| formula | symmetry | case | functional | remark | result |
|---|---|---|---|---|---|
| Hf3Cu4Si6 | I4/mmm | - | r2SCAN | - | electrons per atom (filled shells, Hf 5d) 3.4; band centre from the Fermi level (filled shells, Hf 5d) -2.94 eV; electrons per atom (filled shells, Cu 3d) 9.7; band centre from the Fermi level (filled shells, Cu 3d) -4.19 eV; electrons per atom (filled shells, Si 3p) 3.0; band centre from the Fermi level (filled shells, Si 3p) -4.00 eV |
| Ra<sub>2</sub>YCu<sub>2</sub>CoO<sub>7</sub> | Pmmm | - | r2SCAN+U | - | distance to the next valence band of its spin 0.00 eV |
| UBr2Cl | Cmcm | - | r2SCAN+rVV10 | - | mean Bader charge (U) 2.03 e; mean Bader charge (Br) -0.66 e; mean Bader charge (Cl) -0.70 e |
| RuRhPt2 | P4mm | - | r2SCAN | - | unscreened plasma energy of free electrons 6.97 eV; least unscreened plasma energy over polarisations 5.55 eV; plasmonic quality −ε1/ε2 at 633 nm 1.0; sunlight absorbed by an opaque piece 18 %; daylight through a 10 nm film 11 %; width of hyperbolic range 0.00 eV |
| Pt2AuTe3 | P-3m1 | - | r2SCAN | - | unscreened plasma energy of free electrons 2.91 eV; least unscreened plasma energy over polarisations 2.58 eV; lowest plasmon 16.57 eV; plasmonic quality −ε1/ε2 at 633 nm 0.13; sunlight absorbed by an opaque piece 40 %; daylight through a 10 nm film 16 % |
| Yb2Co2SiC | Immm | - | r2SCAN | - | resistivity times mean free path along worst axis 69.0 ×10⁻¹⁶ Ω m² |
| CaFeSn<sub>2</sub>O<sub>6</sub> | P4<sub>2</sub>/nmc | - | r2SCAN+U | - | formation energy -2.17 eV/atom |
| NiRu<sub>2</sub>Pt | Pmma | - | r2SCAN | - | nearest neighbours (Ru–Ru) 2.59 Å; nearest neighbours (Ni–Pt) 2.65 Å |
| HfTaMo | I4mm | - | r2SCAN | - | colour CIELAB (L*) 78; colour CIELAB (a*) 0.00; colour CIELAB (b*) 1; colour CIELAB (C*) 1 |
| C7H3Li2NO4 | C2/c | - | r2SCAN+rVV10 | - | mean Bader charge (Li) 0.90 e; mean Bader charge (C) 0.65 e; mean Bader charge (O) -1.33 e; mean Bader charge (N) -1.35 e; mean Bader charge (H) 0.10 e |
| MgZnBi | C2/m | - | r2SCAN+rVV10 | - | quadrupole coupling size (Zn) 26.0 MHz; highest NQR line (Zn) 7.67 MHz; field gradient Vzz (Bi) 20.4 ×10²¹ V/m²; field gradient's asymmetry (Bi) 0.33; quadrupole coupling size (Bi) 208 MHz; highest NQR line (Bi) 34.4 MHz |
| Y<sub>4</sub>Pt<sub>2</sub>Ag | R-3m | - | r2SCAN | - | computed band gap with spin-orbit coupling 0.00 eV |
| CaPb2Br6 | R-3m | - | r2SCAN+rVV10 shifted to the HSE06 gap | - | refractive index at long wavelengths 2.07; electronic permittivity 4.29; refractive index at 589 nm 2.16; birefringence at long wavelengths 0.052; birefringence at 589 nm 0.059; Abbe number 17 |
| NaAgOsCl<sub>6</sub> | P-31c | 189Os nuclear gamma resonance (NGR) spectrum | r2SCAN | - | isomer shift against a source of ¹⁸⁹Ir (Os) 1.15 mm/s |
| Tl<sub>3</sub>NdTm<sub>2</sub>Se<sub>6</sub> | C2/m | - | HSE06 | 4f levels left out | computed band gap 1.70 eV |
| CuMg(SeO<sub>4</sub>)<sub>2</sub> | P2<sub>1</sub>/c | - | r2SCAN | - | bulk modulus 59 GPa |
| MgFe(SeO<sub>4</sub>)<sub>2</sub> | I-4m2 | - | HSE06 | - | sizes of the largest moments within atomic spheres (Fe) 3.57 μB |
| Ca<sub>2</sub>MnIr<sub>3</sub>Ge<sub>4</sub> | P-4m2 | - | r2SCAN | - | field gradient Vzz (Ca) 1.26 ×10²¹ V/m²; field gradient's asymmetry (Ca) 0.00; quadrupole coupling size (Ca) 1.24 MHz; highest NQR line (Ca) 0.266 MHz; field gradient Vzz (Mn) 2.42 ×10²¹ V/m²; field gradient's asymmetry (Mn) 0.18 |
| Ca<sub>3</sub>Pd<sub>7</sub>Zn<sub>2</sub> | R-3m | - | r2SCAN | - | volume 18.2 Å³/atom |
| LiNpBr<sub>6</sub> | R-3 | - | r2SCAN+rVV10 shifted to the HSE06 gap | - | computed onset above band gap 0.12 eV; onset of direct absorption at 10 per μm 2.37 eV; direct absorption at 589 nm 1.2 per μm; efficiency of an ideal solar cell 0.5 μm thick by direct absorption 20.8 % |
| MgIr<sub>5</sub>Ga<sub>4</sub> | P4/mmm | - | r2SCAN | - | elastic constant (C11) 365 GPa; elastic constant (C12) 161 GPa; elastic constant (C13) 151 GPa; elastic constant (C33) 344 GPa; elastic constant (C44) 88.4 GPa; elastic constant (C66) 102 GPa |
| Ti<sub>3</sub>Nb<sub>2</sub>Rh<sub>2</sub> | I4/mmm | - | r2SCAN | - | nearest neighbours (Ti–Rh) 2.68 Å; nearest neighbours (Nb–Nb) 2.78 Å |
| Y<sub>2</sub>IrGa | P2<sub>1</sub>/m | - | r2SCAN | - | formation energy -0.82 eV/atom |
| beta-NiZn | Pm-3m | - | r2SCAN+SOC | - | orbital moments (spins along a, Ni) 0.015 μB |
| Cs<sub>3</sub>OBr | P6<sub>3</sub>/mmc | - | r2SCAN+rVV10 | - | electron mass (in the ab plane) 0.37 m_e; electron mass (along c) 0.39 m_e |
| Ca<sub>6</sub>Se<sub>5</sub>S | C2/m | - | r2SCAN+rVV10 | - | elastic constant (C46) 10.5 GPa |
| Rb<sub>2</sub>Ce<sub>2</sub>PaSe<sub>6</sub> | C2/m | - | r2SCAN+rVV10 shifted to the HSE06 gap | - | computed onset above band gap 0.04 eV; onset of direct absorption at 10 per μm 4.31 eV; direct absorption at 589 nm 0.00 per μm; efficiency of an ideal solar cell 0.5 μm thick by direct absorption 13.7 % |
| Mn3O4F2 | P-1 | - | r2SCAN+U | - | elastic constant (C11) 270 GPa; elastic constant (C12) 137 GPa; elastic constant (C13) 130 GPa; elastic constant (C22) 251 GPa; elastic constant (C23) 111 GPa; elastic constant (C33) 329 GPa |
| monoclinic CoC<sub>2</sub>O<sub>4</sub>·2H<sub>2</sub>O | - | - | HSE06 | - | computed band gap 4.07 eV |
| MgIn2Br3Cl | Immm | - | r2SCAN+rVV10 shifted to the HSE06 gap | - | onset of direct absorption at 1 per μm 3.29 eV; computed onset above band gap 0.00 eV; onset of direct absorption at 10 per μm 4.09 eV; direct absorption at 589 nm 0.00 per μm; efficiency of an ideal solar cell 0.5 μm thick by direct absorption 2.3 % |
| Ca<sub>2</sub>Al<sub>5</sub> | C2/m | - | r2SCAN | - | mean Bader basin volume (Ca) 14.9 Å³; mean Bader basin volume (Al) 24.3 Å³ |
| Y<sub>2</sub>NiSb | Pnma | - | r2SCAN | - | net spin moment (with spin-orbit coupling) 0.57 μB per formula unit |